Computed values

formula & theory & remark & result \\
\hline
amorphous tin silicon magnesium gallium oxide (Si/(Sn+Si+Mg+Ga) = 0.2, Mg/(Sn+Si+Mg+Ga) = 0.19, Ga/(Sn+Si+Mg+Ga) = 0.05) & r2SCAN+rVV10 & a learned potential made the glass & ⟨Z*⟩ of Ga 2.98 e; ⟨Z*⟩ of Mg 2.16 e; ⟨Z*⟩ of O -1.94 e; ⟨Z*⟩ of Si 3.35 e; ⟨Z*⟩ of Sn 3.98 e \\
a-As-S-Se (34 at.% S and 32 at.% Se, balance As) & r2SCAN+rVV10 & a learned potential made the glass & ⟨Z*⟩ of As 1.90 e; ⟨Z*⟩ of S -1.16 e; ⟨Z*⟩ of Se -0.79 e \\
amorphous silicon sodium zirconium oxide (Na/(Si+Na+Zr) = 0.3, Zr/(Si+Na+Zr) = 0.16) & r2SCAN+rVV10 & a learned potential made the glass & ⟨Z*⟩ of Na 1.10 e; ⟨Z*⟩ of O -1.77 e; ⟨Z*⟩ of Si 3.14 e; ⟨Z*⟩ of Zr 4.41 e \\
amorphous Si50N35H15 at 2.273 g/cm³ & r2SCAN+rVV10 & a learned potential made the glass & ⟨Z*⟩ of H -0.43 e; ⟨Z*⟩ of N -2.77 e; ⟨Z*⟩ of Si 2.08 e \\
amorphous Al74Si18Ba8 oxynitride with 34% N & r2SCAN+rVV10 & a learned potential made the glass & ⟨Z*⟩ of Al 2.63 e; ⟨Z*⟩ of Ba 2.70 e; ⟨Z*⟩ of N -2.25 e; ⟨Z*⟩ of O -1.95 e; ⟨Z*⟩ of Si 3.04 e \\
a-Se-Sb-Ge (23 at.% Sb and 14 at.% Ge, balance Se) & r2SCAN+rVV10 & a learned potential made the glass & ⟨Z*⟩ of Ge 2.50 e; ⟨Z*⟩ of Sb 2.88 e; ⟨Z*⟩ of Se -1.60 e \\
amorphous hafnium zirconium lanthanum oxide (Zr/(Hf+Zr+La) = 0.39, La/(Hf+Zr+La) = 0.09) & r2SCAN+rVV10 & a learned potential made the glass & ⟨Z*⟩ of Hf 5.01 e; ⟨Z*⟩ of La 4.36 e; ⟨Z*⟩ of O -2.53 e; ⟨Z*⟩ of Zr 5.05 e \\
amorphous aluminum yttrium oxide (Al$_{0.53}$Y$_{0.47}$O$_{1.5}$) & r2SCAN+rVV10 & a learned potential made the glass & ⟨Z*⟩ of Al 2.71 e; ⟨Z*⟩ of O -2.09 e; ⟨Z*⟩ of Y 3.63 e \\
amorphous tantalum germanium zinc aluminum oxide (Ge/(Ta+Ge+Zn+Al) = 0.25, Zn/(Ta+Ge+Zn+Al) = 0.09, Al/(Ta+Ge+Zn+Al) = 0.08) & r2SCAN+rVV10 & a learned potential made the glass & ⟨Z*⟩ of Al 3.21 e; ⟨Z*⟩ of Ge 3.76 e; ⟨Z*⟩ of O -2.20 e; ⟨Z*⟩ of Ta 5.80 e; ⟨Z*⟩ of Zn 2.38 e \\
amorphous boron silicon oxide (Si/(B+Si) = 0.49) & r2SCAN+rVV10 & a learned potential made the glass & ⟨Z*⟩ of B 2.22 e; ⟨Z*⟩ of O -1.56 e; ⟨Z*⟩ of Si 3.24 e \\
amorphous hafnium silicon yttrium oxide (Si/(Hf+Si+Y) = 0.23, Y/(Hf+Si+Y) = 0.18) & r2SCAN+rVV10 & a learned potential made the glass & ⟨Z*⟩ of Hf 4.79 e; ⟨Z*⟩ of O -2.25 e; ⟨Z*⟩ of Si 3.47 e; ⟨Z*⟩ of Y 3.88 e \\
a-B-C-N (33 at.% C and 12 at.% N, balance B, ρ = 3.109 g/cm³) & r2SCAN+rVV10 & a learned potential made the glass; the glass is under strong stress & ⟨Z*⟩ of B 1.30 e; ⟨Z*⟩ of C -1.33 e; ⟨Z*⟩ of N -2.30 e \\